calcite-type scandium borate (R-3c, rhombohedral) | NEVPT2 | vertical excitation energy to the ⁴T2 state of Cr(III) 1.92 eV | Cr³⁺ ⁴T1(F) band energy 2.92 eV
O3-NaScO2 (R-3m) | NEVPT2 | vertical excitation energy to the ⁴T2 state of Cr(III) 2.01 eV | Cr³⁺ ⁴T1(F) band energy 3.02 eV